With PBEsol, we obtain for LN [C2/m] (remark: doubtful: it includes the strain energy of another functional's geometry) an energy relative to the R-3c structure of 21.38 meV/atom.